Task: estimate the r²SCAN+rVV10 result for the reaction O-Ta(OEt)4* + H2O → O-Ta(OH)(OEt)3* + EtOH (co-reactant's ligand exchange; following O-H* + Ta(OEt)5 → O-Ta(OEt)4* + EtOH; the grafted Ta is bonded to one O and one OH of the surface) on (101) face of α-cristobalite (SiO₂) bearing 4.9 single silanols (≡Si–OH) per square nanometre (1.63 nm² supercell).
Answer: final-state Ta–O bond length (new bond) 1.98 Å and final-state H–O bond length (new bond) 1.00 Å